We ran HSE06 hybrid DFT on Nb substituting for W in V3W (P4/mmm) (1 in 8) and found that its D(E) averaged from about 0.4 eV below to about 0.4 eV above E_F is 1.086 states/eV per atom.
When TiTaMo6 (P4/mmm) is calculated with r2SCAN meta-GGA, the D(E) averaged from about 0.4 eV below to about 0.4 eV above E_F is 0.625 states/eV per atom.
We ran BEEF-vdW on MgHfRhGa (F-43m) and found that its D(E) averaged from about 0.4 eV below to about 0.4 eV above E_F is 0.477 states/eV per atom.
When gallium substituting for aluminum (6-fold site) in Cu2Al3 (P-3m1) (on 1 of 18 sublattice sites) is calculated with BEEF-vdW, the D(E) averaged from about 0.4 eV below to about 0.4 eV above E_F is 0.290 states/eV per atom.
When yttrium substituting for hafnium (next to 3 Se and 3 Te) in Hf2ZrSeTe5 (P3m1) (with 25% yttrium) is calculated with r2SCAN+D3(BJ), the D(E) averaged from about 0.4 eV below to about 0.4 eV above E_F is 0.254 states/eV per atom.
When the neutral silicon self-interstitial in Sc8Si3Te4Se (R-3m) (32 atoms per supercell) is calculated with HISS, the D(E) averaged from about 0.4 eV below to about 0.4 eV above E_F is 0.299 states/eV per atom.
We ran DFT-LDA on Ti6AlAs2 (P-62m) and found that its D(E) averaged from about 0.4 eV below to about 0.4 eV above E_F is 0.665 states/eV per atom.
We ran r2SCAN meta-GGA on As substituting for W in delta-WN (P-6m2) (1 in 18) and found that its D(E) averaged from about 0.4 eV below to about 0.4 eV above E_F is 0.471 states/eV per atom.
We ran HSE06 hybrid DFT on a neutral vacant titanium site in Ti2Rh9Cu (P4/mmm) (48 atoms per supercell) and found that its D(E) averaged from about 0.4 eV below to about 0.4 eV above E_F is 0.605 states/eV per atom.
When tin substituting for germanium in FeGaGe (Fddd) (with 25% tin) is calculated with DFT (PBEsol), the D(E) averaged from about 0.4 eV below to about 0.4 eV above E_F is 0.524 states/eV per atom, the degree of spin polarisation around E_F is -24.85 %, the total magnetization of the cell is 4.386 Bohr magnetons and the max. atomic spin moment m_s is 1.274 Bohr magnetons.
When neutral interstitial carbon in BaGa (I4/mmm) (64 atoms per supercell) is calculated with DFT (PBEsol), the D(E) averaged from about 0.4 eV below to about 0.4 eV above E_F is 0.699 states/eV per atom.
When rubidium substituting for barium in BaCd2 (Imma) (on 1 of 8 sublattice sites) is calculated with DFT (PBEsol), the D(E) averaged from about 0.4 eV below to about 0.4 eV above E_F is 0.737 states/eV per atom.